{"formula": "yttrium scandium indium nitride Y₂Sc₄InN₇", "sg": "No. 12", "case": "V_Y×, 42-atom cell, from the pure elements", "xc": "DFT (r2SCAN)", "defect formation enthalpy ΔHf [eV]": 9.45}
{"formula": "AgBGeO₄", "sg": "No. 82", "case": "V_Ge×, 28-atom cell, from the pure elements", "xc": "hybrid DFT (HSE06)", "remark": "doubtful: it includes the strain energy of another functional's geometry", "defect formation enthalpy ΔHf [eV]": 9.57}
{"formula": "tantalum molybdenum nitride Ta₅MoN₆", "sg": "No. 157", "case": "V_Ta× (6-fold site), 36-atom cell, from the pure elements", "xc": "hybrid DFT (HSE06)", "remark": "doubtful: it includes the strain energy of another functional's geometry", "defect formation enthalpy ΔHf [eV]": 2.25}
{"formula": "GaAlBN₃", "sg": "No. 36", "case": "Al_B×, 24-atom cell, from the pure elements", "xc": "rSCAN", "remark": "doubtful: it includes the strain energy of another functional's geometry", "defect formation enthalpy ΔHf [eV]": -1.12}